crystal  space group  system  functional  remark  result
Ga2Al2PAs3  Amm2  -  r²SCAN  -  lattice constant a 3.975 Å; lattice constant b 7.957 Å; lattice constant c 11.23 Å
FeCo3Ga2  P4/mmm  (110) surface, 4.0 Å film  PBEsol+SOC  -  work function 4.78 eV
Fe1 Mn2 Ni1  I-4m2, No. 119  -  PBEsol  doubtful; without LO-TO splitting  top optical phonon 282 cm⁻¹
Mo1 Nb2 S8 Ta1  Cm, No. 8  neutral Ta(Nb) defect (site 2 of 2), periodic cell with 24 atoms  r2SCAN+rVV10+SOC  -  density of states within about 0.4 eV of the Fermi level 0.518 states/eV per atom